{"compound": "Ga4BiSb3", "space_group": "I-42m", "system": "(001) surface", "method": "r2SCAN", "specific surface energy [J m⁻²]": 0.67}
{"compound": "TaC", "space_group": "P63/mmc", "system": "(20-21) surface", "method": "PBEsol", "specific surface energy [J m⁻²]": 2.99, "lab value": "TaC (phase not stated): mean surface energy = 1.29 J/m² (1373 K)"}
{"compound": "lithium iron platinum oxide LiFePtO4", "space_group": "Imma, #74", "system": "(110) facet", "method": "r2SCAN", "specific surface energy [J m⁻²]": 1.34}
{"compound": "intermetallic CoNi2Be3", "space_group": "P-3m1, #164", "system": "(10-11) facet, spin polarization neglected", "method": "r2SCAN", "specific surface energy [J m⁻²]": 3.00}
{"compound": "ordered Ta0.5Nb0.5N", "space_group": "P-6m2, #187", "system": "(10-12) facet", "method": "r2SCAN", "specific surface energy [J m⁻²]": 3.19}
{"compound": "B2CrNdO6", "space_group": "R-3, #148", "system": "(10-11) facet", "method": "r2SCAN", "specific surface energy [J m⁻²]": 1.16}
{"compound": "strontium tungsten oxide SrWO4", "space_group": "I41/amd, #141", "system": "(310) facet", "method": "r²SCAN+rVV10", "specific surface energy [J m⁻²]": 0.60}
{"compound": "magnesium niobium oxide MgNb2O4", "space_group": "Pnnm, #58", "system": "(010) facet", "method": "r2SCAN", "specific surface energy [J m⁻²]": 1.51}